Task: estimate the transition-state theory on rev-vdW-DF2//r²SCAN+rVV10 result for dicarbonyl(cyclopentadienyl)(ethyl)ruthenium adsorbed on clean (001) surface of C54-TiSi₂ (A = 1.57 nm² per cell) (remark: not checked against measurements; includes a rearrangement of the surface; the adsorbed molecule has a nearly broken bond; the slab has a lower form).
Answer: Arrhenius activation energy of molecular desorption (250 °C) 2.57 eV, log10 of the rate constant of molecular desorption in s⁻¹ (150 °C) -8.3, log10 of the rate constant of molecular desorption in s⁻¹ (250 °C) -2.4, log10 of the rate constant of molecular desorption in s⁻¹ (350 °C) 1.6 and log10 of the rate constant of molecular desorption in s⁻¹ (450 °C) 4.4

Task: estimate the RPBE//rev-vdW-DF2 result for the gas-to-solid reaction forming one Mo(s) from MoF₆(g) and 3/2 SiH₄(g), with 3/2 SiF₄(g) and 3 H₂(g) as by-products (remark: this method missed its lab check, putting depositions too far uphill).
Answer: electronic reaction energy -5.81 eV, reaction free energy with each gas at 1 bar (200 °C) -6.88 eV, reaction free energy with each gas at 1 bar (300 °C) -7.08 eV and reaction free energy with each gas at 1 bar (400 °C) -7.30 eV

Q: What does ωB97M-V/SMD//B3LYP-D4 give for the aqueous cleavage of the Ge-Ge bond of Ge(GeH3)F2-GeH3 (a cluster model of germanium) by F⁻ (3 further explicit waters, etchant at 1 mol/L, associative path) (remark: this method missed its lab check)?
A: The Gibbs energy of the reactant complex relative to the separated reactants (25 °C) is 29.7 kJ/mol, the Gibbs energy of the first intermediate relative to the separated reactants (adduct, 25 °C) is 11.4 kJ/mol, the Gibbs energy of the second transition state relative to the separated reactants (Ge-O forms, 25 °C) is 64.8 kJ/mol, the Gibbs energy of the second intermediate relative to the separated reactants (adduct, 25 °C) is 60.4 kJ/mol, the Gibbs energy of the third transition state relative to the separated reactants (Ge-Ge breaks, 25 °C) is 124.6 kJ/mol and the Gibbs energy of the third intermediate relative to the separated reactants (with the bond broken and a new group on the center, 25 °C) is 110.7 kJ/mol.

Q: What does rev-vdW-DF2 give for CH₂C(ads) on Al₃Ti(110) with Al termination (remark: this method missed its lab check)?
A: The formation energy (against CH4(g) and H2(g)) is 2.30 eV.